Simulation summary

S impurity at the bcc-Mo Σ13(510)[001] STGB, solute replacing Mo at 1.3 Å from the GB plane, coverage of 1 atom per 0.76 nm² / r2SCAN meta-GGA (remark: this method missed its lab check) / energy change on moving the solute from a substitutional site in bulk Mo to the segregation site: -2.42 eV